hydroxylated monoclinic HfO2(-111) slab carrying 2.3 bridging and 2.3 terminal OH groups per square nanometer, band of the Hf-O stretch of OH bonded to two Hf (one mode per cell) at the reacting site after the step O-MoF5* + H2O → O-MoF4(OH)* + HF (earlier: MoF6 binds at O-H and loses F as HF), 1.3 nm² cell
functional: r²SCAN+rVV10
remark: not checked against measurements; other bonds also changed, which the equation doesn't show; the product may have lower forms; less sure, as it couples to atoms that were held
IR band intensity per simulation cell (electric field along the surface normal): 0.1 km/mol

hydroxylated (101) face of α-cristobalite SiO2 with 4.9 OH nm⁻² present as single silanols, band of the Si-O stretch of O bonded to Hf and Si (mixed with the Hf-O stretch of O bonded to Hf and Si; one mode per cell) at the reacting site after the step O-HfCl3* + H2Se → O-HfCl2(SeH)* + HCl (earlier: HfCl4 binds at O-H and loses Cl as HCl), 1.6 nm² cell
functional: rev-vdW-DF2
remark: not checked against measurements; the product may have lower forms
IR band intensity per simulation cell (electric field along the surface normal): 260 km/mol